Simulation summary

InGaZnO4 in a low-density amorphous state at 5.53 g/cm³, O atom (bonded to 2 Ga and 1 Zn at 1.80 to 2.03 Å), defect-free, melt-quenched sample 1
functional: HSE06 on r²SCAN geometries
remark: such values missed their lab check; a learned potential made the glass
¹⁷O QCC (C_Q): 4.81 MHz